niobium cobalt phosphide NbCo2P3 (P-6m2, hexagonal)
functional: r2SCAN+rVV10
net magnetization: 0.00 μB/atom

lead titanium oxide Pb2TiO4 (P42/mbc, tetragonal), (221) surface
functional: r2SCAN+rVV10
remark: perhaps lowered by a distortion
E_surf: 0.68 J m⁻²